Computed values

second transition state in the aqueous oxidation of the Ge-Si bond of GeH3-SiH3 (a cluster model of SiGe) by H2O2 with HF, 3 further explicit waters, etchant at 1 mol/L, its parts already together, multistep oxidation; at this point: Ge-O forms, Ge-Si breaks, O-O breaks and 2 H transfers by B3LYP-D4/C-PCM -> Ge-Si distance (bond to the leaving group) 2.496 Å, magnitude of the imaginary frequency 528 cm-1, Ge-O distance (forming bond) 2.653 Å, angle between the forming bond and the bond to the leaving group 41 degrees
transition state 2 for oxidative attack of aqueous H₂O₂ on the Ge-Si bond of the SiGe model cluster Ge(SiH₃)(OH)₂-SiH₃, no further explicit waters, etchant at 1 mol/L, multistep oxidation; at this point: Si-O forms and Ge-O breaks by B3LYP-D4/C-PCM -> Ge-Si distance (bond to the leaving group) 2.382 Å, magnitude of the imaginary frequency 99 cm-1
the second transition state in the aqueous oxidation of the Ge-Si bond of GeH(SiH3)(OH)-SiH3 (a cluster model of SiGe) by H2O2 with HCl, 3 further explicit waters, etchant at 1 mol/L, its parts already together, multistep oxidation; at this point: Ge-Si breaks by B3LYP-D4/C-PCM -> Ge-Si distance (bond to the leaving group) 2.543 Å, magnitude of the imaginary frequency 121 cm-1
the second transition state in the aqueous cleavage of the Ge-Si bond of Ge(SiH3)(OH)2-SiH3 (a cluster model of SiGe) by water, 4 further explicit waters, in pure water, associative path; at this point: Ge-Si breaks by B3LYP-D4/C-PCM -> Ge-Si distance (bond to the leaving group) 3.594 Å, magnitude of the imaginary frequency 55 cm-1